With r2SCAN meta-GGA, we obtain for Ni5RhSe8 (F-43m) a 3d orbital population per Ni atom (occupied states) of 8.7, a centroid of the occupied Ni 3d PDOS (E_F = 0) of -2.51 eV, a 4d orbital population per Rh atom (occupied states) of 8.1, a centroid of the occupied Rh 4d PDOS (E_F = 0) of -2.70 eV, a 4p orbital population per Se atom (occupied states) of 4.4 and a centroid of the occupied Se 4p PDOS (E_F = 0) of -4.20 eV.
Calculations on RbPb2VCl8 (P2/m, #10) with r2SCAN+U+rVV10 yield a conduction-band density-of-states effective mass of 9.7 m0, a conduction-band effective DOS at room temperature of 7.5e+20 cm^-3, a splitting between the lowest CB and the next like-spin CB of 1.11 eV, a hole effective mass m_p* of 6.4 m0, a m_h* (DOS) of 5.6 m0 and a N_V (300 K) of 3.3e+20 cm^-3.